Calculated properties

According to r²SCAN+rVV10, single lead adatom on suspended monolayer WS2 (1H polytype) without defects (saddle-point geometry for through-sheet diffusion) has a sheet deformation energy of 9.45 eV.